| Compound | System | Theory | Remark | Stable charge with the Fermi level at the VBM of In0.5Ga0.5As [e] | Stable charge with the Fermi level at the CBM of In0.5Ga0.5As [e] |
|---|---|---|---|---|---|
| F-decorated V_As near the interface between Al2O3 and cation-terminated In0.5Ga0.5As(001) | d = 2.0 Å into In0.5Ga0.5As, measured from interface 1 (Al2O3 on the upper, cation-terminated (001) face of In0.5Ga0.5As) | HSE06 | one site in one model; shallow levels aren't counted | 2 | 0.00 |